Calculated properties

ScMg2Pd2 in C2/m by r2SCAN meta-GGA → unscreened Drude plasma energy 4.65 eV, smallest eigenvalue of the unscreened plasma frequency tensor 3.70 eV, lowest plasmon energy ħω_pl 11.91 eV, plasmonic quality factor −ε_1/ε_2 at 633 nm 0.59, solar absorptance of an opaque sample 38 %, T_vis of a 10 nm film 33 %
CaRh4Sb2 in P4_2/mnm by r2SCAN meta-GGA → V/N 18.4 Å³ per atom